DFT results

r²SCAN+rVV10 with HSE06 band edges run on alpha-GeSe in Pnma, Al on Ge's site finished: transition level above valence band (+1/0) = 0.47 eV, transition level below conduction band (+1/0) = 0.88 eV, transition level above valence band (0/-1) = 0.87 eV, transition level below conduction band (0/-1) = 0.49 eV
DFT-HSE06 run on tricadmium silicate (Cd3SiO5) in P4/nmm, native Cd interstitial (remark: further charges may be stable) finished: transition level above valence band (+2/+1) = 2.45 eV, transition level below conduction band (+2/+1) = 0.07 eV, transition level above valence band (+1/0) = 2.50 eV, transition level below conduction band (+1/0) = 0.02 eV
r²SCAN with HSE06 band edges run on Y6SeO12 in R-3, native Y interstitial (remark: further charges may be stable) finished: transition level above valence band (+3/+1) = 0.92 eV, transition level below conduction band (+3/+1) = 2.99 eV
r²SCAN with HSE06 band edges run on Ba4B2ON4 in Cmce, Ba vacancy, site 8f at 0 0.19 0.31 finished: transition level above valence band (+4/+3) = 0.37 eV, transition level below conduction band (+4/+3) = 3.64 eV
DD-RSH-CAM run on sinoite (disilicon dinitride oxide), interstitial Ti atom finished: transition level above valence band (0/-1) = 6.38 eV, transition level below conduction band (0/-1) = 1.75 eV
r²SCAN with HSE06 band edges run on SrCu2O2 in I41/amd, interstitial O (remark: further charges may be stable) finished: transition level above valence band (-1/-2) = 2.61 eV, transition level below conduction band (-1/-2) = 0.58 eV
r²SCAN with HSE06 band edges run on ScVO2(SeO3)2 in P21/c, N on O's site, site 4e at 0.5 0.57 0.97 finished: transition level above valence band (+2/+1) = 0.51 eV, transition level below conduction band (+2/+1) = 3.45 eV, transition level above valence band (+1/0) = 0.84 eV, transition level below conduction band (+1/0) = 3.12 eV, transition level above valence band (0/-1) = 1.57 eV, transition level below conduction band (0/-1) = 2.39 eV
DD-RSH-CAM run on BaCa2Ti2O7 in I4/mmm, O vacancy, site 4e at 0 0 0.3 (remark: further charges may be stable; The perfect crystal gains by a distortion that a defect or a carrier set off in another calculation, so it is probably unstable at 0 K, and these numbers are for the undistorted form) finished: transition level above valence band (+2/+1) = 4.38 eV, transition level below conduction band (+2/+1) = 0.00 eV, transition level above valence band (+1/0) = 4.38 eV, transition level below conduction band (+1/0) = 0.00 eV
DFT-HSE06 run on palladium thiophosphate (Pd3P2S8) in P-3m1, Br-for-S substitution, site 2d at 1/3 2/3 0.6 (remark: further charges may be stable) finished: transition level above valence band (+1/-1) = 1.96 eV, transition level below conduction band (+1/-1) = 0.63 eV
r²SCAN+rVV10 with HSE06 band edges run on MgInAlTe4 in I-4, Al vacancy finished: transition level above valence band (0/-1) = 0.84 eV, transition level below conduction band (0/-1) = 1.34 eV, transition level above valence band (-2/-3) = 1.77 eV, transition level below conduction band (-2/-3) = 0.42 eV
DFT-HSE06 run on As2Se2S in C2/m, Se-on-S antisite finished: transition level above valence band (0/-2) = 0.88 eV, transition level below conduction band (0/-2) = 0.23 eV
r²SCAN with HSE06 band edges run on BaSi6N8 in Imm2, N vacancy, site 4c at 0.22 0 0.54 finished: transition level above valence band (+2/+1) = 0.15 eV, transition level below conduction band (+2/+1) = 4.37 eV, transition level above valence band (+1/0) = 3.34 eV, transition level below conduction band (+1/0) = 1.17 eV, transition level above valence band (0/-1) = 3.75 eV, transition level below conduction band (0/-1) = 0.77 eV
r²SCAN with HSE06 band edges run on Lu2Ti4O11 in C2/c, interstitial H (remark: further charges may be stable) finished: transition level above valence band (+1/0) = 3.94 eV, transition level below conduction band (+1/0) = 0.87 eV
r²SCAN with HSE06 band edges run on BaGaSnH in P3m1, native Ba interstitial (remark: further charges may be stable) finished: transition level above valence band (+2/+1) = 0.80 eV, transition level below conduction band (+2/+1) = 0.02 eV
r²SCAN with HSE06 band edges run on Cd3BeS4 in I-42m, N on S's site finished: transition level above valence band (+2/+1) = 0.27 eV, transition level below conduction band (+2/+1) = 2.43 eV, transition level above valence band (+1/-1) = 0.84 eV, transition level below conduction band (+1/-1) = 1.86 eV
r²SCAN with HSE06 band edges run on ilmenite-type zinc metatitanate, Zn vacancy (remark: further charges may be stable) finished: transition level above valence band (+3/+2) = 0.93 eV, transition level below conduction band (+3/+2) = 3.84 eV, transition level above valence band (+2/-2) = 1.09 eV, transition level below conduction band (+2/-2) = 3.68 eV
DFT-HSE06 run on theta-Al2O3 in C2/m, Mg on Al's site next to a vacancy of Al (remark: Mg_Al–v_Al can rearrange into a lower defect) finished: transition level above valence band (-1/-2) = 1.40 eV, transition level below conduction band (-1/-2) = 5.17 eV
DFT-HSE06 run on SrCuSF in P4/nmm, interstitial H atom (remark: further charges may be stable) finished: transition level above valence band (+1/-1) = 1.42 eV, transition level below conduction band (+1/-1) = 1.45 eV
r²SCAN+rVV10 with HSE06 band edges run on Sr3AlSb3 in Cmce, native Sb interstitial finished: transition level above valence band (+1/-1) = 0.63 eV, transition level below conduction band (+1/-1) = 0.40 eV
r²SCAN with HSE06 band edges run on BaLu2O4 in Pnma, interstitial H atom finished: transition level above valence band (+1/-1) = 3.61 eV, transition level below conduction band (+1/-1) = 1.08 eV
r²SCAN with HSE06 band edges run on PbFCl-type NdSF, interstitial H atom (remark: 4f levels left out) finished: transition level above valence band (+1/0) = 2.13 eV, transition level below conduction band (+1/0) = 0.02 eV
r²SCAN with HSE06 band edges run on ZrSi2O6 in C2/c, Si vacancy (remark: further charges may be stable) finished: transition level above valence band (0/-2) = 2.69 eV, transition level below conduction band (0/-2) = 4.09 eV, transition level above valence band (-2/-4) = 4.54 eV, transition level below conduction band (-2/-4) = 2.24 eV
DD-RSH-CAM run on β-InSe in P63/mmc, P on Se's site finished: transition level above valence band (0/-1) = 0.49 eV, transition level below conduction band (0/-1) = 1.05 eV
r²SCAN with HSE06 band edges run on Cs3B6H12Se4Br in P63mc, Br on Se's site, site 2b at 1/3 2/3 0.28 finished: transition level above valence band (+1/-1) = 2.13 eV, transition level below conduction band (+1/-1) = 3.49 eV